First-principles data

Q: What does HSE06 give for Cs1 Pd1 Te1 (C2/m, no. 12)?
A: The computed E_gap is 0.00 eV.